Within HISS, In6NbTiSc4 [I4/mmm] (remark: doubtful) is found to have a magnetic moment of 0.23 μB per atom.
Within MS-PBEl, InCu4Sr [F-43m] (remark: doubtful: it includes the strain energy of another functional's geometry) is found to have a formation energy of -0.05 eV per atom.
AlHf2Si2 [Immm] (-1.6% biaxial strain in the (010) plane) was studied in PET-MAD-S 1.6 (machine-learned potential), where its volume equals 16.2 Å³ per atom.
Within DFT (LDA), Sc2Ge [P-3m1] is found to have a volume of 23.3 Å³ per atom.